formula; symmetry; system; functional; remark; result
ordered Ga₀.₇₅Al₀.₂₅Sb; Cm; Cm ordered phase, 46% dissimilar pairs; AM05; doubtful: it includes the strain energy of another functional's geometry; ΔE vs. Pm order 0.190 meV/atom
O₆SnSr₂Ti; P4/mmm; pressure: 7.5 GPa; DFT-PBEsol; doubtful; hole effective mass (harmonic mean over directions) 1.051 m₀
AsFeSY; P4/nmm; AFM stacking of FM (100) layers; DFT-PBE; -; net spin moment 0.00 μ_B/atom
GeZrO3; Pnma; -; HSE06@PBE; -; theoretical E_gap 3.32 eV